First-principles data

formula	symmetry	expt.	method	result
CdZnS2	R3m, rhombohedral	-	PBEsol	average volume per atom 21.9 Å³/atom
Nb	Im-3m	longitudinal speed of sound = 5100 m/s (bcc, 293 K), transverse speed of sound = 2092 m/s (293 K), Debye temperature = 265 K (calorimetric, fit at T near theta/2)	GFN1-xTB (tight binding)	v_L (polycrystal) 4.268 km s⁻¹; isotropic aggregate V_S 2.112 km s⁻¹; θ_D^el 264.1 K